EuBe(BF4)F3 (space group R3m) / r2SCAN+U, with Eu²⁺ and U = 5 eV / r2SCAN+U band gap including 4f electrons: 4.24 eV
Eu3Mg2P2Br4 (space group P-3m1) / r2SCAN+U, with Eu²⁺ and U = 5 eV / r2SCAN+U band gap including 4f electrons: 1.69 eV
Eu3Al2P4 (space group C2/c), U: 5, valence: 2 / r2SCAN+U, with Eu²⁺ and U = 5 eV / r2SCAN+U band gap including 4f electrons: 0.75 eV
NaEu2Cu2P3 (space group R-3m), U: 5, valence: 2 / r2SCAN+U, with Eu²⁺ and U = 5 eV / r2SCAN+U band gap including 4f electrons: 0.00 eV
EuNiIr (space group P4_122) / r2SCAN+U, with Eu²⁺ and U = 5 eV / r2SCAN+U band gap including 4f electrons: 0.00 eV
EuY2O4 (space group Fd-3m) / r2SCAN+U, with Eu²⁺ and U = 5 eV / r2SCAN+U band gap including 4f electrons: 2.05 eV
EuPd2Ga (space group Cmcm) / r2SCAN+U, with Eu²⁺ and U = 5 eV / r2SCAN+U band gap including 4f electrons: 0.00 eV
EuInBS4 (space group Ama2) / r2SCAN+U, with Eu²⁺ and U = 5 eV / r2SCAN+U band gap including 4f electrons: 1.78 eV
EuIrAl2 (space group Cmcm) / r2SCAN+U, with Eu²⁺ and U = 5 eV / r2SCAN+U band gap including 4f electrons: 0.00 eV
A-type Pr2O3 (space group P-3m1), U: 5, valence: 3 / r2SCAN+U, with Pr³⁺ and U = 5 eV / r2SCAN+U band gap including 4f electrons: 3.44 eV
Eu2PO3N (space group P2_1/m) / r2SCAN+U, with Eu²⁺ and U = 5 eV / r2SCAN+U band gap including 4f electrons: 2.70 eV
Eu3BrCl5 (space group P3m1) / r2SCAN+U, with Eu²⁺ and U = 5 eV / r2SCAN+U band gap including 4f electrons: 3.60 eV
RbEuP2O7 (space group R3m), U: 5, valence: 3 / r2SCAN+U, with Eu³⁺ and U = 5 eV / r2SCAN+U band gap including 4f electrons: 2.11 eV
Yb2LuO2(BO3) (space group P2/m), U: 5, valence: 2 / r2SCAN+U, with Yb²⁺ and U = 5 eV / r2SCAN+U band gap including 4f electrons: 0.00 eV
EuB2O3F2 (space group Pnma) / r2SCAN+U, with Eu²⁺ and U = 5 eV / r2SCAN+U band gap including 4f electrons: 5.14 eV
EuClF (space group P4/nmm) / r2SCAN+U, with Eu²⁺ and U = 5 eV / r2SCAN+U band gap including 4f electrons: 3.13 eV
EuPt3Cu2 (space group P6/mmm) / r2SCAN+U, with Eu²⁺ and U = 5 eV / r2SCAN+U band gap including 4f electrons: 0.00 eV
EuCO3 (space group P2_1/m) / r2SCAN+U, with Eu²⁺ and U = 5 eV / r2SCAN+U band gap including 4f electrons: 2.84 eV